Computed values

Crystal; Space group; Case; Method; Remark; Result
Al2BP3; Cm; neutral vacancy on the aluminum sublattice (VAl) (site 2 of 4), relative to the pure elements, supercell of 72 atoms; DFT (PBEsol); doubtful; defect formation energy 3.54 eV
RhPdNiAl; F-43m; -; HSE06 hybrid DFT; doubtful: the run may have ended in a false, metastable or unconverged electronic or spin state; net moment 0.31 μB per atom
DyIS; Pmmn; -; rVV10; not the ground state; largest spin moment on one atom 4.827 μB
Al9Ru2Y3; Immm; neutral vacancy on the aluminum sublattice (VAl) (8-fold site), relative to the pure elements, supercell of 28 atoms; PET-OMat-S (machine-learned potential); -; defect formation energy 1.86 eV
Ge4Pd2Pt; R-3m; gold on the platinum site (AuPt), site fraction 1/4; rev-vdW-DF2; -; density of states within about 0.4 eV of the Fermi level 0.358 states/eV per atom
AlScZr2; P4/mmm; -; r2SCAN meta-GGA; -; "lattice constant a 4.377 Å; lattice constant c 4.380 Å"
FeIr5; Cmmm; neutral vacancy on the iridium sublattice (VIr) (site 2 of 3), 48-atom cell, Ir-rich growth conditions; mBEEF; doubtful: it includes the strain energy of another functional's geometry; defect formation energy 2.48 eV
In2O3Ti(100); Pnma; 12.0 Å thick film; r2SCAN meta-GGA; -; ionization potential 4.62 eV
La2PdCu3Zn4; P-4m2; Au substituting for Cu (5-fold site), 1 in 12; HSE06 hybrid DFT; doubtful: it relaxed to a cell whose proportions differ from the given one's by over 8%; substitution energy -0.90 eV
GeI2La2; R-3m; 2D form, 3 layers thick; rev-vdW-DF2; -; ionization potential 5.01 eV
In3Ni2; P-3m1; titanium on the indium site (TiIn) (11-fold site), site fraction 1/18; DFT-LDA; -; density of states within about 0.4 eV of the Fermi level 0.392 states/eV per atom
Br6CsMn2Rb; P-6m2; -; r2SCAN meta-GGA; not the ground state; net moment 1.00 μB per atom
Cd2Hg2STe3; R3m; -; Stillinger-Weber (force field); -; bulk modulus 47 GPa
CSc3; R-3m; -; r2SCAN+rVV10; doubtful: it includes the strain energy of another functional's geometry; energy of formation -0.39 eV per atom
Ga3Pt4SnSr2; P-4m2; neutral tin on the platinum site (SnPt) (site 3 of 3), simulation box of 30 atoms; r2SCAN meta-GGA; -; density of states within about 0.4 eV of the Fermi level 0.392 states/eV per atom
CaLiPtSr; Cm; -; r2SCAN-L; -; density of states within about 0.4 eV of the Fermi level 0.567 states/eV per atom